{"compound": "TaRh2Co", "space_group": "Ama2", "system": "on the lattice of WRh2Co", "method": "DFT-HSE06", "computed band gap Eg [eV]": 0.0}
{"compound": "Re13Fe3", "space_group": "Amm2", "method": "DFT-r2SCAN", "computed band gap Eg [eV]": 0.0}
{"compound": "Mn₂TiTe₆", "space_group": "No. 12", "system": "strained +4.5% in shear between [010] and [001]", "method": "DFT-HSE06", "computed band gap Eg [eV]": 0.0}
{"compound": "La₄Ge₂SSe", "space_group": "No. 65", "system": "at p = 0.5 GPa", "method": "DFT-r2SCAN", "computed band gap Eg [eV]": 0.0}